According to rev-vdW-DF2, monoclinic Te₂BiAsCl₂ (No. 8) has an electron effective mass of 0.23 m0.
At the r2SCAN+D3(BJ) level, monoclinic MgVI₄ (No. 10) (remark: doubtful) shows an electron effective mass of 1.25 m0.
According to BLYP, trigonal Pb₂CdSeTe₂ (No. 156) (remark: doubtful) has an electron effective mass of 0.20 m0.
According to LDA, rhombohedral NaAgTeI₆ (No. 146) has an electron effective mass of 1.43 m0.